* Si40O40N18C10H14 model of amorphous SiOCN with 11 at.% hydrogen, one Ar atom, migration bottleneck in a single cell, within a ring of 9 Si, 2 C, 4 N and 3 O, nearest atom of the unperturbed glass 1.92 Å from the center, Ar–H the shortest contact at 2.41 Å: rev-vdW-DF2 on r2SCAN+rVV10 geometries (remark: not checked against measurements; the glass is a bond-switching model) permeation barrier (highest point on the lowest-barrier path through the glass, relative to the free gas) 1.33 eV, bottleneck energy of the easiest diffusion path through the glass, relative to the most stable site 1.62 eV
* hydrogen-free silicon oxycarbide glass with 9 atomic percent carbon (simulated as Si42C10O64), one Xe atom, in the ring of 7 Si and 7 O forming one cell's limiting constriction, whose centre lies 2.31 Å from the nearest atom of the undistorted network, shortest contact 2.70 Å for Xe···O: r2SCAN+rVV10 (remark: not checked against measurements; the glass is a bond-switching model) permeation barrier (highest point on the lowest-barrier path through the glass, relative to the free gas) 2.65 eV, bottleneck energy of the easiest diffusion path through the glass, relative to the most stable site 3.07 eV, ZPE correction to the activation energy of permeation 0.02 eV